DFT results

| formula | case | functional | remark | result |
|---|---|---|---|---|
| (101) surface of α-cristobalite SiO₂ bearing 2.4 trimethylsiloxy and 2.4 OH groups per square nanometer | surface O atom (bonded to H and Si, and to Ta of the adsorbate; 3.4 Å below the adsorbate-free surface's top heavy atom) beside intact adsorbed TaF5, coverage 0.61 × 10¹⁴ cm⁻² | PBEsol ΔSCF on r2SCAN+rVV10 geometries | its lab check passed, but had no case like this; one of several forms of this termination | BE(O 1s) relative to E_vac of the surface prior to adsorption (single-line experimental calibration) 539.13 eV; binding energy offset of the oxygen 1s photoemission peak from the substrate's own peak 1.91 eV |
| a-InZnO (In:Zn = 5:1) | In atom (bonded to 5 O; 3.29 Å from the defect) at interstitial H (charge -1; as a hydroxyl; nearest metals In at 2.6 Å, In at 2.6 Å, In at 2.7 Å, Zn at 2.9 Å and In at 2.9 Å) | HSE06 on r2SCAN geometries | such values missed their lab check, which had only other elements; a learned potential made the glass; it may ionize in a larger cell; metals trap two of the electrons, and in HSE06 such forms are almost never as stable as charge +1; includes a lasting rearrangement of the glass | ¹¹⁵In quadrupolar coupling constant C_Q -188 MHz |